According to a mean-field microkinetic model on optB88-vdW//rev-vdW-DF2 (worse than guessing on published processes), thermal ALD of HfSi on Si-terminated HfSi(210) (axes b < c < a) from HfCpCl3, then SiH2I2 (doses: 10 Pa for 2 s then 100 Pa for 10 s, with 5 s purges) (remark: this model missed its lab check; the model has no sink for the precursor's carbon, so any that stays limits growth; some by-products' volatility is assumed; no growth of HfSi, with solid SiC favoured; that may be false, as this functional puts deposition too far uphill) has a net growth per cycle (GPC) of Hf at 100 °C of 0.00 atoms/nm², a net growth per cycle (GPC) of Si at 100 °C of 0.00 atoms/nm², a net growth per cycle (GPC) of Hf at 200 °C of 0.00 atoms/nm², a net growth per cycle (GPC) of Si at 200 °C of 0.00 atoms/nm², a net growth per cycle (GPC) of Hf at 300 °C of 0.00 atoms/nm² and a net growth per cycle (GPC) of Si at 300 °C of 0.00 atoms/nm².